Task: estimate the r2SCAN+rVV10 result for NiCuAuSe [P21/m].
Answer: density 10.77 g/cm³, energy above competing phases 61 meV/atom, cohesive energy 4.04 eV/atom and states at Fermi level 0.43 per eV per atom

Q: What does r²SCAN give for Sc$_{2}$VON$_{2}$ [Immm]?
A: The density is 4.82 g/cm³, the energy above competing phases is 77 meV/atom and the cohesive energy is 6.48 eV/atom.

Task: estimate the r²SCAN result for NaLi$_{2}$B$_{3}$C$_{3}$ [Pnma].
Answer: density 2.35 g/cm³, energy above competing phases 23 meV/atom and cohesive energy 5.39 eV/atom

Task: estimate the r2SCAN+U result for YNiCoO$_{4}$ [P2$_{1}$/m].
Answer: density 5.87 g/cm³, energy above competing phases 68 meV/atom and states at Fermi level 0.10 per eV per atom

Task: estimate the r²SCAN result for NbOF [R-3m].
Answer: density 5.49 g/cm³, energy above competing phases 273 meV/atom and cohesive energy 5.96 eV/atom

Task: estimate the r²SCAN result for Ti3MoN5 [P2/m].
Answer: density 5.78 g/cm³, cohesive energy 6.29 eV/atom and states at Fermi level 0.23 per eV per atom

Q: What does r²SCAN give for V2CuSn [P21/m]?
A: The density is 7.81 g/cm³, the energy above competing phases is 65 meV/atom, the cohesive energy is 4.19 eV/atom and the states at Fermi level is 0.50 per eV per atom.

Q: What does r²SCAN give for SrCr$_{3}$Ga$_{5}$ [P4/nmm]?
A: The density is 6.18 g/cm³, the energy above competing phases is 44 meV/atom, the cohesive energy is 3.19 eV/atom and the states at Fermi level is 0.22 per eV per atom.

Task: estimate the r²SCAN result for MnIr3 [R-3m].
Answer: density 18.77 g/cm³, energy above competing phases 79 meV/atom, cohesive energy 6.32 eV/atom and states at Fermi level 0.77 per eV per atom

Q: What does r²SCAN give for Ca$_{5}$VP$_{4}$ [P1]?
A: The density is 2.55 g/cm³, the energy above competing phases is 153 meV/atom and the cohesive energy is 3.98 eV/atom.

Task: estimate the r2SCAN+U result for HoCdMnScO6 [P-1].
Answer: density 7.04 g/cm³ and energy above competing phases 19 meV/atom

Q: What does r²SCAN give for MnCo$_{3}$Ga$_{8}$ [P4/mmm]?
A: The density is 7.20 g/cm³, the energy above competing phases is 11 meV/atom, the cohesive energy is 3.54 eV/atom and the states at Fermi level is 0.41 per eV per atom.

Task: estimate the r2SCAN+U+rVV10 result for CuMnVO$_{4}$ [Pnma].
Answer: density 4.67 g/cm³ and energy above competing phases 92 meV/atom

Task: estimate the r²SCAN result for ScGaSiO$_{5}$ [P-1].
Answer: density 4.25 g/cm³, energy above competing phases 63 meV/atom and cohesive energy 6.17 eV/atom

Q: What does r2SCAN+rVV10 give for CdAlGeAs$_{3}$ [Cc]?
A: The density is 5.00 g/cm³, the energy above competing phases is 28 meV/atom and the cohesive energy is 3.32 eV/atom.

Q: What does r2SCAN+rVV10 give for In$_{2}$GeTe$_{4}$ [P6$_{3}$/mmc]?
A: The density is 6.39 g/cm³, the energy above competing phases is 119 meV/atom, the cohesive energy is 2.97 eV/atom and the states at Fermi level is 0.31 per eV per atom.